Formula; Symmetry; Theory; Calculated bandgap [eV]; experiment
AlN; Fm-3m; hybrid DFT (HSE06); 6.00; AlN (adamantine, P63mc): band gap 6.2 eV (300 K)
Al3NAs2; I-4m2; HSE06@PBE; 0.99; -